Calculated properties

* pseudomorphic Pd overlayer on Fe(100): r2SCAN+rVV10 (remark: this method missed its lab check on wetting; this method wrongly makes the bulk metal magnetic) wetting energy per atom for monolayer 1 (relative to unstrained bulk metal, negative if wetting is favorable) -0.69 eV, differential formation energy per atom of monolayer 2 (reference: unstrained bulk metal) 0.11 eV, differential formation energy per atom of monolayer 3 (reference: unstrained bulk metal) 0.05 eV, first-monolayer wetting energy per unit area relative to the bulk metal (negative = wetting) -1.35 J m-2
* pseudomorphic Pd overlayer on V(100): rev-vdW-DF2 (remark: the same calculation in r2SCAN+rVV10 missed its lab check on wetting) wetting energy per atom for monolayer 1 (relative to unstrained bulk metal, negative if wetting is favorable) -1.17 eV, differential formation energy per atom of monolayer 2 (reference: unstrained bulk metal) 0.05 eV, differential formation energy per atom of monolayer 3 (reference: unstrained bulk metal) 0.11 eV, first-monolayer wetting energy per unit area relative to the bulk metal (negative = wetting) -2.12 J m-2, −E_ads per atom for the first monolayer, relative to free atoms (positive = bound) 5.20 eV, energy per atom to bury the first monolayer beneath the top substrate layer 1.13 eV
* pseudomorphic Ir overlayer on Al(100): rev-vdW-DF2 (remark: the same calculation in r2SCAN+rVV10 missed its lab check on wetting) wetting energy per atom for monolayer 1 (relative to unstrained bulk metal, negative if wetting is favorable) -0.10 eV, differential formation energy per atom of monolayer 2 (reference: unstrained bulk metal) 0.71 eV, differential formation energy per atom of monolayer 3 (reference: unstrained bulk metal) -0.10 eV, first-monolayer wetting energy per unit area relative to the bulk metal (negative = wetting) -0.19 J m-2, −E_ads per atom for the first monolayer, relative to free atoms (positive = bound) 7.80 eV, energy per atom to bury the first monolayer beneath the top substrate layer -1.44 eV
* pseudomorphic Co overlayer on Ag(111): r2SCAN+rVV10 (remark: this method missed its lab check on wetting; the reference is hcp Co, though this method puts fcc lower) wetting energy per atom for monolayer 1 (relative to unstrained bulk metal, negative if wetting is favorable) 1.21 eV, differential formation energy per atom of monolayer 2 (reference: unstrained bulk metal) 0.22 eV, differential formation energy per atom of monolayer 3 (reference: unstrained bulk metal) 0.38 eV, first-monolayer wetting energy per unit area relative to the bulk metal (negative = wetting) 2.70 J m-2
* pseudomorphic Ti on Mo(110): RPBE (remark: the same calculation in r2SCAN+rVV10 missed its lab check on wetting) wetting energy per atom for monolayer 1 (relative to unstrained bulk metal, negative if wetting is favorable) -0.45 eV, differential formation energy per atom of monolayer 2 (reference: unstrained bulk metal) 0.09 eV, first-monolayer wetting energy per unit area relative to the bulk metal (negative = wetting) -1.00 J m-2, −E_ads per atom for the first monolayer, relative to free atoms (positive = bound) 5.26 eV, energy per atom to bury the first monolayer beneath the top substrate layer 0.15 eV
* pseudomorphic Nb on bare TiC(100): PBEsol (remark: the same calculation in r2SCAN+rVV10 missed its lab check on wetting) wetting energy per atom for monolayer 1 (relative to unstrained bulk metal, negative if wetting is favorable) 0.55 eV, differential formation energy per atom of monolayer 2 (reference: unstrained bulk metal) 0.29 eV, differential formation energy per atom of monolayer 3 (reference: unstrained bulk metal) 0.11 eV, first-monolayer wetting energy per unit area relative to the bulk metal (negative = wetting) 0.95 J m-2
* pseudomorphic Mg overlayer on Zr(0001): RPBE (remark: the same calculation in r2SCAN+rVV10 missed its lab check on wetting; the slab's magnetism may be an artefact) wetting energy per atom for monolayer 1 (relative to unstrained bulk metal, negative if wetting is favorable) -0.38 eV, differential formation energy per atom of monolayer 2 (reference: unstrained bulk metal) -0.09 eV, differential formation energy per atom of monolayer 3 (reference: unstrained bulk metal) -0.05 eV, first-monolayer wetting energy per unit area relative to the bulk metal (negative = wetting) -0.65 J m-2, −E_ads per atom for the first monolayer, relative to free atoms (positive = bound) 1.71 eV, energy per atom to bury the first monolayer beneath the top substrate layer 0.67 eV
* pseudomorphic Co overlayer on Pt(100): RPBE (remark: the same calculation in r2SCAN+rVV10 missed its lab check on wetting) wetting energy per atom for monolayer 1 (relative to unstrained bulk metal, negative if wetting is favorable) 0.19 eV, differential formation energy per atom of monolayer 2 (reference: unstrained bulk metal) 0.05 eV, differential formation energy per atom of monolayer 3 (reference: unstrained bulk metal) 0.11 eV, first-monolayer wetting energy per unit area relative to the bulk metal (negative = wetting) 0.39 J m-2, −E_ads per atom for the first monolayer, relative to free atoms (positive = bound) 4.16 eV, energy per atom to bury the first monolayer beneath the top substrate layer -0.61 eV
* pseudomorphic Rh overlayer on W(100): rev-vdW-DF2 (remark: the same calculation in r2SCAN+rVV10 missed its lab check on wetting) wetting energy per atom for monolayer 1 (relative to unstrained bulk metal, negative if wetting is favorable) -1.20 eV, differential formation energy per atom of monolayer 2 (reference: unstrained bulk metal) 0.35 eV, differential formation energy per atom of monolayer 3 (reference: unstrained bulk metal) 0.28 eV, first-monolayer wetting energy per unit area relative to the bulk metal (negative = wetting) -1.91 J m-2, −E_ads per atom for the first monolayer, relative to free atoms (positive = bound) 7.31 eV, energy per atom to bury the first monolayer beneath the top substrate layer 1.69 eV
* pseudomorphic Mg overlayer on clean TiC(100): PBEsol (remark: the same calculation in r2SCAN+rVV10 missed its lab check on wetting) wetting energy per atom for monolayer 1 (relative to unstrained bulk metal, negative if wetting is favorable) -0.48 eV, differential formation energy per atom of monolayer 2 (reference: unstrained bulk metal) 0.06 eV, differential formation energy per atom of monolayer 3 (reference: unstrained bulk metal) 0.04 eV, first-monolayer wetting energy per unit area relative to the bulk metal (negative = wetting) -0.83 J m-2, −E_ads per atom for the first monolayer, relative to free atoms (positive = bound) 2.20 eV
* pseudomorphic Ni overlayer on Al(110): PBEsol (remark: the same calculation in r2SCAN+rVV10 missed its lab check on wetting; includes a change of the substrate itself; a form with a torn or sheared substrate is lower) wetting energy per atom for monolayer 1 (relative to unstrained bulk metal, negative if wetting is favorable) -0.48 eV, differential formation energy per atom of monolayer 2 (reference: unstrained bulk metal) 0.81 eV, first-monolayer wetting energy per unit area relative to the bulk metal (negative = wetting) -0.67 J m-2, −E_ads per atom for the first monolayer, relative to free atoms (positive = bound) 5.94 eV, energy per atom to bury the first monolayer beneath the top substrate layer -0.11 eV
* pseudomorphic Hf overlayer on Mg(0001): RPBE (remark: the same calculation in r2SCAN+rVV10 missed its lab check on wetting) wetting energy per atom for monolayer 1 (relative to unstrained bulk metal, negative if wetting is favorable) 0.92 eV, differential formation energy per atom of monolayer 2 (reference: unstrained bulk metal) -0.28 eV, differential formation energy per atom of monolayer 3 (reference: unstrained bulk metal) 0.10 eV, first-monolayer wetting energy per unit area relative to the bulk metal (negative = wetting) 1.64 J m-2, −E_ads per atom for the first monolayer, relative to free atoms (positive = bound) 4.97 eV, energy per atom to bury the first monolayer beneath the top substrate layer -0.48 eV
* pseudomorphic Hf overlayer on clean TiN(100): r2SCAN+rVV10 (remark: this method missed its lab check on wetting) wetting energy per atom for monolayer 1 (relative to unstrained bulk metal, negative if wetting is favorable) 0.18 eV, differential formation energy per atom of monolayer 2 (reference: unstrained bulk metal) 0.01 eV, differential formation energy per atom of monolayer 3 (reference: unstrained bulk metal) 0.13 eV, first-monolayer wetting energy per unit area relative to the bulk metal (negative = wetting) 0.33 J m-2, −E_ads per atom for the first monolayer, relative to free atoms (positive = bound) 6.50 eV
* pseudomorphic Cu overlayer on Re(0001): rev-vdW-DF2 (remark: the same calculation in r2SCAN+rVV10 missed its lab check on wetting) wetting energy per atom for monolayer 1 (relative to unstrained bulk metal, negative if wetting is favorable) -0.17 eV, differential formation energy per atom of monolayer 2 (reference: unstrained bulk metal) 0.00 eV, differential formation energy per atom of monolayer 3 (reference: unstrained bulk metal) 0.10 eV, first-monolayer wetting energy per unit area relative to the bulk metal (negative = wetting) -0.42 J m-2, −E_ads per atom for the first monolayer, relative to free atoms (positive = bound) 3.77 eV, energy per atom to bury the first monolayer beneath the top substrate layer 1.14 eV
* pseudomorphic Ru overlayer on Ag(111): r2SCAN+rVV10 (remark: this method missed its lab check on wetting) wetting energy per atom for monolayer 1 (relative to unstrained bulk metal, negative if wetting is favorable) 1.76 eV, differential formation energy per atom of monolayer 2 (reference: unstrained bulk metal) -0.08 eV, differential formation energy per atom of monolayer 3 (reference: unstrained bulk metal) 0.23 eV, first-monolayer wetting energy per unit area relative to the bulk metal (negative = wetting) 3.92 J m-2, −E_ads per atom for the first monolayer, relative to free atoms (positive = bound) 4.91 eV, energy per atom to bury the first monolayer beneath the top substrate layer -0.46 eV
* pseudomorphic Ni overlayer on Cu(111): r2SCAN+rVV10 (remark: this method missed its lab check on wetting) wetting energy per atom for monolayer 1 (relative to unstrained bulk metal, negative if wetting is favorable) 0.29 eV, differential formation energy per atom of monolayer 2 (reference: unstrained bulk metal) -0.01 eV, differential formation energy per atom of monolayer 3 (reference: unstrained bulk metal) 0.02 eV, first-monolayer wetting energy per unit area relative to the bulk metal (negative = wetting) 0.85 J m-2, −E_ads per atom for the first monolayer, relative to free atoms (positive = bound) 4.56 eV, energy per atom to bury the first monolayer beneath the top substrate layer -0.18 eV